Calculated properties

Tl$_{3}$AsS$_{3}$ (R3m) was studied in r²SCAN+rVV10, where its thallium 6s occupation number per atom equals 1.8, its centre of gravity of the occupied Tl 6s states with respect to the top of the valence band equals -4.33 eV, its thallium 6p occupation number per atom equals 1.0, its arsenic 4s occupation number per atom equals 1.7, its centre of gravity of the occupied As 4s states with respect to the top of the valence band equals -10.50 eV and its arsenic 4p occupation number per atom equals 2.8.